DFT results

We ran r²SCAN+rVV10 on C2H10Cl4CuN2 in #14 and found that its V/N is 10.9 Å3/atom.